Computed values

BHCl2 adsorbed on W(110)
functional: detailed balance with unit sticking on RPBE//rev-vdW-DF2
remark: the same calculation in rev-vdW-DF2 missed its lab check on binding energies
log10 of the desorption rate constant in s⁻¹ (200 °C): 1.9
log10 of the desorption rate constant in s⁻¹ (300 °C): 4.6
log10 of the desorption rate constant in s⁻¹ (400 °C): 6.4

SiI4 adsorbed on the Co/Si termination of CoSi(100)
functional: detailed balance with unit sticking on RPBE//rev-vdW-DF2
remark: the same calculation in rev-vdW-DF2 missed its lab check on binding energies; an adsorbate has partly split
log10 of the desorption rate constant in s⁻¹ (200 °C): 1.9
log10 of the desorption rate constant in s⁻¹ (300 °C): 4.4
log10 of the desorption rate constant in s⁻¹ (400 °C): 6.2

CH3CCH adsorbate on the aluminum-terminated (001) face of θ-CuAl2
functional: detailed balance with unit sticking on rev-vdW-DF2
remark: this method missed its lab check on binding energies
log10 of the desorption rate constant in s⁻¹ (200 °C): -5.9
log10 of the desorption rate constant in s⁻¹ (300 °C): -1.9
log10 of the desorption rate constant in s⁻¹ (400 °C): 0.8

atomic I on the mixed Al/Ni-terminated NiAl(110) surface
functional: detailed balance with unit sticking on RPBE//rev-vdW-DF2
remark: the same calculation in rev-vdW-DF2 missed its lab check on binding energies
log10 of the desorption rate constant in s⁻¹ (200 °C): -8.5
log10 of the desorption rate constant in s⁻¹ (300 °C): -4.6
log10 of the desorption rate constant in s⁻¹ (400 °C): -1.9

CH3CCH adsorbed on Si-terminated TaSi2(10-12)
functional: detailed balance with unit sticking on RPBE//rev-vdW-DF2
remark: the same calculation in rev-vdW-DF2 missed its lab check on binding energies
log10 of the desorption rate constant in s⁻¹ (200 °C): 0.9
log10 of the desorption rate constant in s⁻¹ (300 °C): 3.8
log10 of the desorption rate constant in s⁻¹ (400 °C): 5.8

Mo(C6H6)2* on Mo(111)
functional: detailed balance with unit sticking on rev-vdW-DF2
remark: this method missed its lab check on binding energies
log10 of the desorption rate constant in s⁻¹ (200 °C): 0.9
log10 of the desorption rate constant in s⁻¹ (300 °C): 3.6
log10 of the desorption rate constant in s⁻¹ (400 °C): 5.4

SiH3CH3 adsorbed on the Ni/Si termination of NiSi(111)
functional: detailed balance with unit sticking on rev-vdW-DF2
remark: this method missed its lab check on binding energies
log10 of the desorption rate constant in s⁻¹ (200 °C): 11.1
log10 of the desorption rate constant in s⁻¹ (300 °C): 11.7
log10 of the desorption rate constant in s⁻¹ (400 °C): 12.0

MoO2 on Mo/N-terminated β-Mo2N(001)
functional: detailed balance with unit sticking on RPBE//rev-vdW-DF2
remark: the same calculation in rev-vdW-DF2 missed its lab check on binding energies
log10 of the desorption rate constant in s⁻¹ (200 °C): -33.3
log10 of the desorption rate constant in s⁻¹ (300 °C): -24.2
log10 of the desorption rate constant in s⁻¹ (400 °C): -17.9